First-principles data

* amorphous InGaZnO4 with a low mass density of 5.53 g cm⁻³, O atom (bonded to 2 Ga and 1 Zn; 3.80 Å from the defect) at an O vacancy holding two H (charge +2; as one H on metal and a hydroxyl; the missing O was bonded to 2 In and 2 Zn; nearest metals In at 1.9 Å, In at 2.1 Å, Zn at 2.4 Å, Zn at 3.1 Å and Ga at 3.6 Å): HSE06 on r²SCAN geometries (remark: such values missed their lab check; a learned potential made the glass) ¹⁷O QCC (C_Q) 5.35 MHz